Computed values

Compound & Symmetry & Functional & G-modulus [GPa] & Young modulus [GPa] \\
\hline
Na2CdGe2Se6 & Cc & r2SCAN+rVV10 & 11 & 30 \\
Nb4AlC2 (niobium aluminum carbide) & Cmcm & DFT (PBEsol) & 114 & 290 \\